Calculated properties

| compound | system | theory | remark | reaction threshold energy from thermochemistry at 0 K [eV] |
|---|---|---|---|---|
| the gas-phase dissociative electron attachment e⁻ + CF3C≡CF → CF3CC⁻ + F | parent molecule: tetrafluoropropyne | B2GP-PLYP-D3(BJ)//ωB97X-D3(BJ) | not checked against measurements | 1.61 |
| the gas-phase ion-pair formation e⁻ + GaHF2 → GaF2⁺ + H⁻ + e⁻ | - | ωB97M-V//ωB97X-D3(BJ) | not checked against measurements | 11.87 |